Computed values

| Formula | Space group | Case | Theory | Remark | Result |
|---|---|---|---|---|---|
| YInN2 | P4/mmm | +2% uniaxial strain along [110] | PW91 | doubtful | DOS within ~0.2 eV of E_F 0.035 states/eV per atom |
| rhombohedral PdSn | No. 166 | - | DFT-PBE | - | DOS within ~0.2 eV of E_F 0.546 states/eV per atom; mean Fermi velocity ⟨v_F⟩ 6.890 10⁵ m/s |